Computed values

rVV10 predicts that a sheet of Bi2Sb2S3Te3 (Pm) (2 layers) (remark: doubtful) has a hole effective mass mh* harmonically averaged over directions of 0.568 m₀. r2SCAN+D3(BJ) gives a 2D sheet of Bi2S4Sb4Te5 (Cm) (2 layers thick) a hole effective mass mh* harmonically averaged over directions of 3.493 m₀. DFT (PBEsol) gives BeS2Zn (Pna21) a hole effective mass mh* harmonically averaged over directions of 0.555 m₀, a G_VRH of 47.19 GPa, a polycrystalline Young's modulus (Hill) of 120.0 GPa, a Poisson's ratio (Hill) of 0.271 and a longitudinal wave velocity of the polycrystalline aggregate of 6.565 km s⁻¹. PBEsol+D3(BJ) gives CCl2Lu2 (R-3m) a hole effective mass mh* harmonically averaged over directions of 0.889 m₀.